Computed values

Rb4CaF6 in R-3c
functional: r2SCAN shifted to the HSE06 gap
long-wavelength limit of the optical refractive index n∞: 1.43
high-frequency dielectric constant: 2.05
refractive index at a wavelength of 589 nm: 1.44
long-wavelength birefringence: 0.004
birefringence value (Δn) at λ = 589 nm: 0.004
Abbe number: 97

Rb3Pu(AsO4)2 in C2/m
functional: r2SCAN shifted to the HSE06 gap
long-wavelength limit of the optical refractive index n∞: 1.67
high-frequency dielectric constant: 2.77
refractive index at a wavelength of 589 nm: 1.68
long-wavelength birefringence: 0.022
birefringence value (Δn) at λ = 589 nm: 0.026
Abbe number: 50